Computed values

Crystal  Space group  System  Theory  Result
RbNbS<sub>2</sub>  P6<sub>3</sub>/mmc  -  DFT-r2SCAN  volume per atom 21.2 A^3/atom
CuMnS<sub>2</sub>  Cm  -  DFT-r2SCAN  density ρ 4.37 g/cm^3; energy above the lowest-energy combination of other phases 26 meV atom⁻¹; cohesive energy per atom 3.94 eV per atom; electronic density of states at the Fermi level N(E<sub>F</sub>) 0.29 per eV per atom
Ca<sub>2</sub>BeAl<sub>2</sub>Si<sub>3</sub>  P3m1  -  DFT-r2SCAN  E<sub>form</sub> -0.35 eV per atom
HgCd<sub>2</sub>F<sub>6</sub>  P-6  H interstitial  the study of a defect in HSE06 (with r2SCAN+rVV10's lattice and size correction)  H⁺ interstitial formation energy at the valence band edge with respect to gas-phase H<sub>2</sub> (HSE06 hybrid functional) -3.00 eV
Be<sub>2</sub>Ti<sub>3</sub>N<sub>4</sub>  R-3m  -  DFT-r2SCAN  volume per atom 8.5 A^3/atom
Rb<sub>2</sub>SrV<sub>2</sub>O<sub>6</sub>  I4/mmm  -  DFT-r2SCAN  E<sub>form</sub> -2.53 eV per atom
Zn<sub>2</sub>Al<sub>2</sub>Te<sub>5</sub>  P2<sub>1</sub>  Sb substituting for Te  r2SCAN, against HSE06's band edges  acceptor level above the VBM 1.09 eV; ionization energy of the deepest defect level, measured from the nearer band edge 1.09 eV; defect luminescence band maximum 1.07 eV; classical energy barrier to non-radiative capture at the defect 0.87 eV
discandium carbide  P-3m1  transition: Néel  r2SCAN linear response, Monte Carlo  linear-response Néel temperature T<sub>N</sub> 128 K